Simulation summary

GaAs, Ga vacancy, charge -2, spin 1/2, about C3v symmetry, nucleus: As with 3 Ga at 2.43 to 2.44 Å, 3.7 Å from the atom with the most spin, mean of 3 alike; DD-PBE0 on HSE06 geometries (remark: sensitive to the k-mesh); CQ(⁷⁵As) -44.0 MHz; N↑ − N↓ in the atom's Voronoi cell 0.034 electrons